Calculated properties

Compound; Space group; Case; Functional; Result
Sr₃Si₄; Immm, #71; -; DFT (r2SCAN); net magnetization 0.0 μ_B/atom
Mn₃Sn(PO₄)₄; Pm, #6; -; r²SCAN+U; E_f -2.3 eV per atom
FeCo₂B; Pnma, #62; -; r²SCAN, from the optical spectrum; conduction-electron plasma energy 3.34 eV
HfW₇; P4/mmm, #123; (201) slab; DFT (r2SCAN); work function φ 4.1 eV
HfCo2Si2; I4/mmm; (001) surface, no spin; DFT (r2SCAN); work function φ 3.7 eV
HfZr₃O; Pm3̄m, #221; -; DFT (PBEsol); mean atomic volume 18 A^3/atom
ScRuZn₂; I4/mmm, #139; -; DFT (r2SCAN); mean atomic volume 15 A^3/atom
Zr₅O₂; C2/c, #15; (112) slab; DFT (r2SCAN); work function φ 3.6 eV
LiBa₂CuN₂; P4₂/mnm, #136; -; r²SCAN+rVV10; net magnetization 0.0 μ_B/atom
CaGeTe₂; R3̄m, #166; -; DD-r²SCANH with spin-orbit coupling; calculated bandgap 1.8 eV
TaW₇; P4/mmm, #123; -; r²SCAN, from the optical spectrum; conduction-electron plasma energy 6.35 eV
Ti₄CN; P2₁/c, #14; -; r²SCAN+rVV10; compression modulus 208 GPa